Computed values

MnCs3Cl6 (I4/mmm); r²SCAN+U+rVV10; magnetic moment 0.0 μB/atom
Au11Cu54 (P-6); r²SCAN; magnetic moment 0.0 μB/atom
PbHgCa (P63/mmc); GGA-PBEsol; magnetic moment 0.0 μB/atom
Al3FeY2 (R-3m); r²SCAN; magnetic moment 0.4 μB/atom